Within DFT (PBEsol), a neutral palladium-on-gold antisite defect (site 2 of 5) in tetragonal Au₁₂Pd₃V (P4/mmm) (32 atoms/cell) (remark: doubtful: the average over energy may be far from the value at the Fermi level itself, and can even change the other way) is found to have an electronic DOS in a window of about ±0.4 eV centered on the Fermi energy of 0.566 states/eV per atom.

TaSnS4 (P21/m) was studied in HSE06+D3(BJ), where its electronic DOS in a window of about ±0.4 eV centered on the Fermi energy equals 0.189 states/eV per atom.